First-principles data

Sr$_{2}$HgO$_{3}$ (space group R-3m)
functional: r2SCAN
hole mass (harmonic mean over directions): 1.325 m_e

Al$_{4}$P$_{2}$AsSb (space group P3m1)
functional: r2SCAN
hole mass (harmonic mean over directions): 0.292 m_e

NaLa$_{2}$CsTe$_{4}$ (space group P2/m)
functional: r2SCAN
hole mass (harmonic mean over directions): 0.519 m_e

ordered K$_{2}$Te$_{0.5}$Se$_{0.5}$ (space group P4/mmm)
functional: r2SCAN
remark: doubtful
hole mass (harmonic mean over directions): 2.522 m_e

Ca2CdTe2S (space group Immm)
functional: optB88-vdW
hole mass (harmonic mean over directions): 0.493 m_e

CuMg$_{2}$AlTe$_{4}$ (space group I-42m)
functional: EV93
hole mass (harmonic mean over directions): 0.621 m_e

CdMg$_{3}$ZnSTe$_{4}$ (space group Cm)
functional: LDA
hole mass (harmonic mean over directions): 0.473 m_e

Cu$_{2}$MgSiSeSTe$_{2}$ (space group Cm)
functional: HSE12+SOC
hole mass (harmonic mean over directions): 0.365 m_e
shear modulus (Hill average): 24.62 GPa
Young's modulus (Hill average): 64.40 GPa
highest zone-centre vibration of the computed cell: 457.8 cm⁻¹
energy of mixing from Cu2MgSiSe2Te2 and Cu2MgSiS2Te2 in the Fmm2 structure: -0.787 meV/atom
Poisson's ratio (Hill average): 0.308